DFT results

crystal & space group & case & functional & remark & result & expt. \\
\hline
CaGaSiH & P3m1 & -1.5% biaxial strain in the (0001) plane & PBEsol & doubtful & nearest-neighbor distance averaged over all atoms 2.051 Å; strain along the (0001) plane normal 1.072 % & - \\
fcc platinum & - & - & r2SCAN & - & cell parameter a 3.944 Å; volumetric mass density 21.12 g/cm3; nearest-neighbor distance averaged over all atoms 2.789 Å; mean nearest-neighbour (NN) distance of platinum for a coordination number of 12 2.789 Å & a = 3.923 Å (cubic, 300 K), density = 21.45 g/cm³ (pure) \\